Calculated properties

According to BLYP, Zr3VO in Pm-3m, #221 has a D(E) averaged from about 0.2 eV below to about 0.2 eV above E_F of 0.947 states/eV per atom. At the optB88-vdW level, Ba3CaTe4 in Cmmm, #65 (+2% (001) biaxial strain) shows a mean atomic volume of 41.9 Å³/atom. According to optB88-vdW, CaAgAsO4 in Cmcm, #63 has a formation energy from the elements of -1.77 eV/atom. At the HSE06 level, NiRhAl2 in P3m1 shows a lowest zone-centre optic mode frequency (negative when imaginary) of 87.49 1/cm.